DFT results

| formula | symmetry | case | method | remark | result |
|---|---|---|---|---|---|
| NiPSe3 | C2/m | two-dimensional crystal, 1 monolayer | HSE | not the ground state | electron affinity χ 4.03 eV |
| Ag3Cu2 | P4/mmm | - | r2SCAN+SOC | - | average DOS within approximately ±0.2 eV of the Fermi level 0.280 states/eV per atom |
| Cs2FeF6 | P-3m1 | - | GGA-PBEsol | - | theoretical energy band gap 0.00 eV |
| Au5Cu4 | I4/mmm | - | HSE | - | average DOS within approximately ±0.2 eV of the Fermi level 0.227 states/eV per atom |